DFT results

NiSeO₄ (nickel(II) selenate) [Cmcm] by r2SCAN+U and HSE06 → clamped-ion dielectric permittivity ε(∞) 3.37, ionic contribution to the dielectric constant 3.32, n 1.84, birefringence δ 0.044, normal-incidence reflectance below the band gap 0.087, α_e 7.40 Å³ per formula unit
AgMgF₃ (silver magnesium fluoride) [Pnma] by DFT (r2SCAN) → clamped-ion dielectric permittivity ε(∞) 2.58, ionic contribution to the dielectric constant 5.86, n 1.61, birefringence δ 0.003, normal-incidence reflectance below the band gap 0.054, α_e 4.90 Å³ per formula unit
YCuO3 [Pnma] by hybrid DFT (HSE06) → clamped-ion dielectric permittivity ε(∞) 6.20, n 2.49, birefringence δ 0.400, normal-incidence reflectance below the band gap 0.182, α_e 8.52 Å³ per formula unit
BaV₂O₆ (barium metavanadate) [C222] by hybrid DFT (HSE06) → clamped-ion dielectric permittivity ε(∞) 3.42, n 1.85, birefringence δ 0.078, normal-incidence reflectance below the band gap 0.089, α_e 15.1 Å³ per formula unit
ZnAl2VO6 [C2/c] by hybrid DFT (HSE06) → clamped-ion dielectric permittivity ε(∞) 3.61, n 1.90, birefringence δ 0.124, normal-incidence reflectance below the band gap 0.096, α_e 12.1 Å³ per formula unit
Ba3MgGe2O8 [P-3m1] by hybrid DFT (HSE06) → clamped-ion dielectric permittivity ε(∞) 3.33, n 1.83, birefringence δ 0.059, normal-incidence reflectance below the band gap 0.085, α_e 21.9 Å³ per formula unit
Zn₂(TeO₃)F₂ [Pnma] by hybrid DFT (HSE06) → clamped-ion dielectric permittivity ε(∞) 3.36, n 1.83, birefringence δ 0.093, normal-incidence reflectance below the band gap 0.086, α_e 10.4 Å³ per formula unit
Ca₁₀V₆O₂₅ (calcium vanadium oxide) [P6̄] by hybrid DFT (HSE06) → clamped-ion dielectric permittivity ε(∞) 3.21, n 1.79, birefringence δ 0.015, normal-incidence reflectance below the band gap 0.080, α_e 59.5 Å³ per formula unit
hieratite (potassium silicofluoride) by hybrid DFT (HSE06) → clamped-ion dielectric permittivity ε(∞) 1.83, n 1.35, birefringence δ 0.000, normal-incidence reflectance below the band gap 0.023, α_e 6.75 Å³ per formula unit; vs measured: refractive index 1.339 (hieratite, cubic, at 589 nm)
Mo₂Te₃Se [P3m1] by r2SCAN and r2SCAN+rVV10 → clamped-ion dielectric permittivity ε(∞) 15.1, ionic contribution to the dielectric constant 0.99, n 3.89, birefringence δ 1.418, normal-incidence reflectance below the band gap 0.349, α_e 28.7 Å³ per formula unit
K4Al3Si3O12Cl [P-43n] by hybrid DFT (HSE06) → clamped-ion dielectric permittivity ε(∞) 2.16, n 1.47, birefringence δ 0.000, normal-incidence reflectance below the band gap 0.036, α_e 26.6 Å³ per formula unit
BaTm₂ZnO₅ (barium thulium zinc oxide) [Pnma] by DFT (r2SCAN) → clamped-ion dielectric permittivity ε(∞) 4.18, ionic contribution to the dielectric constant 13.9, n 2.04, birefringence δ 0.017, normal-incidence reflectance below the band gap 0.118, α_e 14.7 Å³ per formula unit
PbAlO(BO₃) [Pnma] by DFT (r2SCAN) → clamped-ion dielectric permittivity ε(∞) 3.95, ionic contribution to the dielectric constant 7.96, n 1.99, birefringence δ 0.110, normal-incidence reflectance below the band gap 0.109, α_e 9.62 Å³ per formula unit
CrPSe₂S₂ [C2/m] by r2SCAN+rVV10 and HSE06 → clamped-ion dielectric permittivity ε(∞) 6.83, ionic contribution to the dielectric constant 1.68, n 2.61, birefringence δ 0.709, normal-incidence reflectance below the band gap 0.199, α_e 20.7 Å³ per formula unit
ScTiO3 [R-3] by r2SCAN+U and HSE06 (remark: has imaginary modes) → clamped-ion dielectric permittivity ε(∞) 4.97, n 2.23, birefringence δ 0.072, normal-incidence reflectance below the band gap 0.145, α_e 7.62 Å³ per formula unit, wavenumber of the highest-lying longitudinal polar phonon 725 1/cm
paraelectric lithium metaniobate by DFT (r2SCAN) (remark: has imaginary modes) → clamped-ion dielectric permittivity ε(∞) 5.73, n 2.39, birefringence δ 0.119, normal-incidence reflectance below the band gap 0.169, α_e 7.76 Å³ per formula unit, wavenumber of the highest-lying longitudinal polar phonon 839 1/cm; vs measured: LiNbO3 (R3c): electronic permittivity 4.5 (single crystal, at 1060 nm, square of refractive index at 1.06 um), refractive index 2.286 (single crystal, n0), size of the birefringence 0.09 (single crystal, at 589 nm)
PbFCl-type lanthanum sulfofluoride by hybrid DFT (HSE06) → clamped-ion dielectric permittivity ε(∞) 4.94, n 2.22, birefringence δ 0.220, normal-incidence reflectance below the band gap 0.144, α_e 7.77 Å³ per formula unit; vs measured: refractive index 2.06 (tetragonal, PbFCl type, least principal value, immersion)
Ba₂Ti₇O₁₆ (barium titanium oxide) [R3̄] by hybrid DFT (HSE06) → clamped-ion dielectric permittivity ε(∞) 5.75, n 2.40, birefringence δ 0.100, normal-incidence reflectance below the band gap 0.169, α_e 40.8 Å³ per formula unit
C₈H₁₀Br₂MnN₄O₂ [C2/c] by hybrid DFT (HSE06) → clamped-ion dielectric permittivity ε(∞) 3.04, n 1.74, birefringence δ 0.121, normal-incidence reflectance below the band gap 0.073, α_e 29.0 Å³ per formula unit
Hf3O3N2 [Cmcm] by DFT (r2SCAN) → clamped-ion dielectric permittivity ε(∞) 5.01, ionic contribution to the dielectric constant 11.8, n 2.24, birefringence δ 0.207, normal-incidence reflectance below the band gap 0.146, α_e 15.2 Å³ per formula unit
NbV₂O₆ (niobium vanadium oxide) [P1] by hybrid DFT (HSE06) → clamped-ion dielectric permittivity ε(∞) 5.35, n 2.31, birefringence δ 0.148, normal-incidence reflectance below the band gap 0.157, α_e 14.6 Å³ per formula unit
Nb₄VO₁₂ (niobium vanadium oxide) [P1] by hybrid DFT (HSE06) → clamped-ion dielectric permittivity ε(∞) 4.96, n 2.23, birefringence δ 0.075, normal-incidence reflectance below the band gap 0.145, α_e 29.2 Å³ per formula unit
AgP₃O₈ [C2/m] by DFT (r2SCAN) (remark: has imaginary modes) → clamped-ion dielectric permittivity ε(∞) 2.84, ionic contribution to the dielectric constant 5.89, n 1.69, birefringence δ 0.068, normal-incidence reflectance below the band gap 0.065, α_e 12.9 Å³ per formula unit
Ta₂O₅ (tantalum(V) oxide) [C2/m] by hybrid DFT (HSE06) → clamped-ion dielectric permittivity ε(∞) 4.35, n 2.08, birefringence δ 0.257, normal-incidence reflectance below the band gap 0.124, α_e 12.2 Å³ per formula unit; vs measured: Ta2O5 (phase not stated): electronic permittivity 4.84 (refractive index squared), refractive index 2.24 (single crystal, at 514.5 nm)
Fe₂O₂(TeO₃) [P2₁/c] by r2SCAN+U and HSE06 → clamped-ion dielectric permittivity ε(∞) 4.99, ionic contribution to the dielectric constant 12.3, n 2.23, birefringence δ 0.098, normal-incidence reflectance below the band gap 0.146, α_e 13.8 Å³ per formula unit
Ba3Lu4O9 [R3] by DFT (r2SCAN) → clamped-ion dielectric permittivity ε(∞) 4.02, ionic contribution to the dielectric constant 23.9, n 2.00, birefringence δ 0.036, normal-incidence reflectance below the band gap 0.112, α_e 30.9 Å³ per formula unit
Ag₆TaVSe₈ (silver tantalum vanadium selenide) [P4̄m2] by r2SCAN and r2SCAN+rVV10 → clamped-ion dielectric permittivity ε(∞) 5.68, ionic contribution to the dielectric constant 0.47, n 2.38, birefringence δ 0.000, normal-incidence reflectance below the band gap 0.167, α_e 66.6 Å³ per formula unit
CrVF5 [C2/c] by r2SCAN+U and HSE06 → clamped-ion dielectric permittivity ε(∞) 2.44, ionic contribution to the dielectric constant 4.18, n 1.56, birefringence δ 0.084, normal-incidence reflectance below the band gap 0.048, α_e 7.08 Å³ per formula unit
K₃B₃O₄(OH)₄·2H₂O [Cmc2₁] by hybrid DFT (HSE06) → clamped-ion dielectric permittivity ε(∞) 2.27, n 1.51, birefringence δ 0.044, normal-incidence reflectance below the band gap 0.041, α_e 16.9 Å³ per formula unit
Ba4AgAuO6 [Cmcm] by hybrid DFT (HSE06) → clamped-ion dielectric permittivity ε(∞) 4.55, n 2.13, birefringence δ 0.081, normal-incidence reflectance below the band gap 0.131, α_e 28.5 Å³ per formula unit
Ca₃P₄ (calcium phosphide) [Fdd2] by hybrid DFT (HSE06) → clamped-ion dielectric permittivity ε(∞) 8.76, n 2.96, birefringence δ 0.401, normal-incidence reflectance below the band gap 0.245, α_e 26.9 Å³ per formula unit
ZrVO4 [P21/c] by r2SCAN+U and HSE06 (remark: has imaginary modes) → clamped-ion dielectric permittivity ε(∞) 5.79, n 2.41, birefringence δ 0.074, normal-incidence reflectance below the band gap 0.171, α_e 9.95 Å³ per formula unit, wavenumber of the highest-lying longitudinal polar phonon 828 1/cm